[LAK on r²SCAN geometries] amorphous InGaZnO4 with a low mass density of 4.75 g cm⁻³, H atom (neighbours Ga at 1.64 Å (which has 3 O), Zn at 1.75 Å (3 O); nearest O at 2.87 and 2.92 Å) at an O vacancy holding one H (charge 0; as H on metal; the missing O was bonded to 1 In, 1 Ga and 1 Zn; nearest metals Zn at 1.7 Å, Ga at 1.9 Å, In at 2.8 Å, Ga at 3.2 Å and Zn at 3.7 Å) (remark: a learned potential made the glass; it may ionize in a larger cell; this form is never the stable one in HSE06): net s spin on the atom (in its PAW sphere) = 0.006 electrons